{"formula": "monoclinic zirconium dioxide", "case": "Rh_Zr, charge 0, spin 1/2, about C1 symmetry, nucleus: Rh with 6 O at 1.90 to 2.21 Å, part of the defect and with the most spin", "xc": "HSE06", "remark": "transition-metal guests' couplings missed their lab check; the orbital term is left out, and may be large", "isotropic ¹⁰³Rh hyperfine coupling a [MHz]": 42.6, "axial ¹⁰³Rh hyperfine coupling b (A∥ = a + 2b) [MHz]": 23.9}